DFT (PBEsol) gives ordered Ti3Ta0.5Nb0.5 (space group P21/m) (2 + 2 superlattice) a mean atomic volume of 16.9 Å3/atom.
MS1 predicts that Fe2Pt2NiAuCu2 (space group P-4m2) (2 + 2 superlattice) has a mean atomic volume of 13.0 Å3/atom.
PET-OMat-S (machine-learned potential) predicts that ordered LaNiSnSi0.5Ge0.5 (space group Amm2) (1 + 1 superlattice) has a mean atomic volume of 21.3 Å3/atom.
DFT (PBEsol) predicts that CuInBr4 (space group I-4) has a mean atomic volume of 30.7 Å3/atom.
r2SCAN meta-GGA predicts that Sr2GaNbO6 (space group Fm-3m) has a mean atomic volume of 12.3 Å3/atom.
HSE06 hybrid DFT gives La2Au8InAg (space group P-4m2) (2 + 2 superlattice) a mean atomic volume of 20.9 Å3/atom.
LAK predicts that FeMoCoPt (space group P4/nmm) (1 + 1 superlattice) (remark: doubtful) has a mean atomic volume of 14.1 Å3/atom.
SOGGA predicts that AgIn3As2Se2 (space group P-4m2) has a mean atomic volume of 27.5 Å3/atom.
r2SCAN meta-GGA gives Ba2La4FeCo (space group R3m) (1 + 1 superlattice) a mean atomic volume of 36.7 Å3/atom.
DFT (PBEsol) gives Li2RuIrNi2Ga2 (space group P-4m2) (1 + 1 superlattice) a mean atomic volume of 12.0 Å3/atom.
HSE06 hybrid DFT predicts that BaFeCoP2 (space group I-4m2) has a mean atomic volume of 17.3 Å3/atom.
r2SCAN meta-GGA gives ordered LuTa0.5Nb0.5O4 (space group C2) (1 + 1 superlattice) a mean atomic volume of 11.8 Å3/atom.